DFT (r2SCAN) gives diffusion of the Si vacancy along the (114)[1-10] symmetric tilt grain boundary in C11b WSi2 (remark: not checked against measurements) a segregation energy of the defect from the WSi2 lattice interior (negative = trapped at the boundary) of -1.68 eV.